Calculated properties

V6CuCo (Pm-3) | DFT (r2SCAN) (remark: doubtful: the average over energy may be far from the value at the Fermi level itself, and can even change the other way) | density of electronic states g(E) within roughly 0.2 eV on either side of the Fermi level: 1.009 states/eV per atom
Pd4CdSr2Sb3 (P-4m2) | AM05 (remark: doubtful) | density of electronic states g(E) within roughly 0.2 eV on either side of the Fermi level: 0.416 states/eV per atom
Sr2Au6In (Fm-3m), at 0.5 GPa | BLYP (remark: doubtful) | density of electronic states g(E) within roughly 0.2 eV on either side of the Fermi level: 0.242 states/eV per atom
ZnRu2Mn (Fm-3m) | DFT (r2SCAN) (remark: not the ground state; doubtful) | density of electronic states g(E) within roughly 0.2 eV on either side of the Fermi level: 0.786 states/eV per atom | Fermi velocity averaged over the Fermi surface: 3.720 10⁵ m/s | spin polarization ratio near the Fermi energy: 26.92 % | Hill-averaged shear modulus GH: 84.01 GPa | Young's modulus E in the Hill approximation: 220.3 GPa | elastic constant C11: 245.4 GPa
Ta (elemental tantalum) (Im-3m), -0.5% biaxial strain in the (111) plane | GAM | density of electronic states g(E) within roughly 0.2 eV on either side of the Fermi level: 1.313 states/eV per atom | Fermi velocity averaged over the Fermi surface: 5.615 10⁵ m/s | strain energy per atom: 1.313 meV per atom | half-trace of the in-plane stress tensor (compression negative): -2.066 GPa
W3TaB4 (Amm2), +2% biaxial strain in the (100) plane | DFT (r2SCAN) | density of electronic states g(E) within roughly 0.2 eV on either side of the Fermi level: 0.322 states/eV per atom | strain energy per atom: 15.84 meV per atom | half-trace of the in-plane stress tensor (compression negative): 11.81 GPa
AlIr3 (I4/mcm) | DFT (r2SCAN) | density of electronic states g(E) within roughly 0.2 eV on either side of the Fermi level: 0.684 states/eV per atom
Cu7Au3 (C2/m), +2.4% uniaxial strain along [100], other dimensions held | HISS | density of electronic states g(E) within roughly 0.2 eV on either side of the Fermi level: 0.209 states/eV per atom
ScAgNiGa (P63mc) | DFT-LDA | density of electronic states g(E) within roughly 0.2 eV on either side of the Fermi level: 0.567 states/eV per atom
WMoO5 (Amm2) | DFT (r2SCAN) | density of electronic states g(E) within roughly 0.2 eV on either side of the Fermi level: 0.298 states/eV per atom
CdNb5 (Cmmm) | hybrid DFT (HSE06) | density of electronic states g(E) within roughly 0.2 eV on either side of the Fermi level: 0.680 states/eV per atom | Hill-averaged shear modulus GH: 54.64 GPa | Young's modulus E in the Hill approximation: 146.5 GPa | ν_VRH: 0.341 | longitudinal sound speed in the polycrystalline material: 5.084 km/s | polycrystalline transverse sound velocity: 2.498 km/s
Ti4InPbN2 (P-6m2) | DFT (r2SCAN) | density of electronic states g(E) within roughly 0.2 eV on either side of the Fermi level: 0.631 states/eV per atom
Ni3O2 (Cmcm) | DFT (r2SCAN) | density of electronic states g(E) within roughly 0.2 eV on either side of the Fermi level: 0.555 states/eV per atom | spin polarization ratio near the Fermi energy: -57.30 % | maximum local spin moment: 1.225 μB
MnRhAgSn (F-43m) | r2SCAN+SOC | density of electronic states g(E) within roughly 0.2 eV on either side of the Fermi level: 0.450 states/eV per atom | maximum local spin moment: 4.081 μB | maximum magnitude of the site-projected orbital moment: 0.009 μB
NiPt2 (Cmmm) | SCAN+rVV10 | density of electronic states g(E) within roughly 0.2 eV on either side of the Fermi level: 1.082 states/eV per atom | spin polarization ratio near the Fermi energy: -45.33 % | maximum local spin moment: 1.042 μB
Sr2CuO2Cl2 (SCOC) (I4/mmm), +3% uniaxial strain along [110] | DFT-LDA | density of electronic states g(E) within roughly 0.2 eV on either side of the Fermi level: 0.137 states/eV per atom | strain energy per atom: 7.713 meV per atom | σ_uniaxial (tensile > 0): 4.964 GPa
AuIrZr2 (Pmc21) | DFT (r2SCAN) | density of electronic states g(E) within roughly 0.2 eV on either side of the Fermi level: 0.572 states/eV per atom
SrMg2Zn2 (I4/mmm) | rev-vdW-DF2 | density of electronic states g(E) within roughly 0.2 eV on either side of the Fermi level: 0.587 states/eV per atom
Ag2LiPt5 (I4/mmm), -1.5% biaxial strain in the (001) plane | DFT (PBEsol) | density of electronic states g(E) within roughly 0.2 eV on either side of the Fermi level: 0.631 states/eV per atom | strain energy per atom: 6.023 meV per atom | half-trace of the in-plane stress tensor (compression negative): -4.316 GPa
NiSi (nickel monosilicide) (Pmmn), +2.25% shear strain between [001] and [010] | hybrid DFT (HSE06) | density of electronic states g(E) within roughly 0.2 eV on either side of the Fermi level: 0.187 states/eV per atom | Fermi velocity averaged over the Fermi surface: 8.374 10⁵ m/s
InFe2Hf (P4/mmm), on the lattice of TiFe2In | MS0 | density of electronic states g(E) within roughly 0.2 eV on either side of the Fermi level: 0.553 states/eV per atom | Fermi velocity averaged over the Fermi surface: 3.998 10⁵ m/s | spin polarization ratio near the Fermi energy: -8.95 % | maximum local spin moment: 1.999 μB
L21 Ni2MnSb | DFT-LDA | density of electronic states g(E) within roughly 0.2 eV on either side of the Fermi level: 0.555 states/eV per atom | Fermi velocity averaged over the Fermi surface: 4.522 10⁵ m/s | spin polarization ratio near the Fermi energy: -8.93 % | maximum local spin moment: 3.360 μB
Ga2Ir3Sr (P6/mmm), +2.25% shear strain between [1-100] and [11-20] | DFT (r2SCAN) (remark: doubtful) | density of electronic states g(E) within roughly 0.2 eV on either side of the Fermi level: 0.469 states/eV per atom
NiPtCoRu3 (P4mm) | DFT (PBEsol) | density of electronic states g(E) within roughly 0.2 eV on either side of the Fermi level: 1.351 states/eV per atom | spin polarization ratio near the Fermi energy: -3.28 % | maximum local spin moment: 0.920 μB
Sc2KRbSb2O (I4mm) | revTPSS | density of electronic states g(E) within roughly 0.2 eV on either side of the Fermi level: 0.058 states/eV per atom
Sn2In5 (C2/m), +1.5% uniaxial strain along [100] | DFT-LDA (remark: doubtful) | density of electronic states g(E) within roughly 0.2 eV on either side of the Fermi level: 0.457 states/eV per atom
MgSiCo2 (Fm-3m) | LAK | density of electronic states g(E) within roughly 0.2 eV on either side of the Fermi level: 0.407 states/eV per atom | Fermi velocity averaged over the Fermi surface: 2.528 10⁵ m/s
Pt2Si3 (P63/mmc), +3% biaxial strain in the (10-10) plane | LAK | density of electronic states g(E) within roughly 0.2 eV on either side of the Fermi level: 0.270 states/eV per atom
Al5Ir2Co2Rh (P4/mmm) | hybrid DFT (HSE06) | density of electronic states g(E) within roughly 0.2 eV on either side of the Fermi level: 0.167 states/eV per atom | spin polarization ratio near the Fermi energy: 3.73 % | maximum local spin moment: 1.278 μB
Ir4TiGe3 (I4/mmm) | DFT (r2SCAN) | density of electronic states g(E) within roughly 0.2 eV on either side of the Fermi level: 0.781 states/eV per atom
CdCuGe2As4 (I-4), -1.2% biaxial strain in the (001) plane | WC (remark: doubtful: the average over energy may be far from the value at the Fermi level itself, and can even change the other way) | density of electronic states g(E) within roughly 0.2 eV on either side of the Fermi level: 0.441 states/eV per atom
Nb7Si (I4/mmm), on the lattice of V7Si | DFT (PBEsol) | density of electronic states g(E) within roughly 0.2 eV on either side of the Fermi level: 0.814 states/eV per atom